In2Te(1 1 0) slab (C2/m), 12.4 Å film; optB88-vdW (remark: doubtful: it includes the strain energy of another functional's geometry); surface energy 0.4 J m-2
Ga3N2P(1 0 0) slab (C2), 15.2 Å film; PET-MAD-S 1.6 (machine-learned potential); surface energy 0.9 J m-2
CrIr(11-20) slab (P-6m2), 6.6 Å film; LDA (remark: doubtful: it includes the strain energy of another functional's geometry); surface energy 3.6 J m-2
NiSe4V2(0 1 0) slab (C2/m), 5.0 Å film; HISS (remark: doubtful: it includes the strain energy of another functional's geometry); surface energy 0.4 J m-2
Se3SiY4(1 0 0) slab (I4/mmm), 8.6 Å film; r2SCAN+SOC (remark: doubtful: it includes the strain energy of another functional's geometry); surface energy 0.6 J m-2
CeN2Sr(10-10) slab (R-3m), 10.4 Å film; r2SCAN+D3(BJ); surface energy 2.2 J m-2
AsMn2P(0 1 0) slab (Pmn2_1), 10.6 Å film; r²SCAN (remark: doubtful: it includes the strain energy of another functional's geometry); surface energy 1.3 J m-2
Cd2HgTe3(1 0 0) slab (Cmc2_1), 13.8 Å film; GGA-PBEsol; surface energy 0.2 J m-2
CoCu5Sn6(11-20) slab (R-3), 7.0 Å film; GGA-PBEsol; surface energy 1.1 J m-2
CuHfNS (R-3m), (11-20) surface, 3.6 Å film; GGA-PBEsol; surface energy 1.2 J m-2
Al2GaNi4Y(11-20) slab (R-3m), 8.0 Å film; LDA (remark: doubtful: it includes the strain energy of another functional's geometry); surface energy 1.9 J m-2
MgHg4Se5 (I-4m2), (100) surface, 8.7 Å film; PET-MAD-S 1.6+D3(BJ) (machine-learned potential); surface energy 0.4 J m-2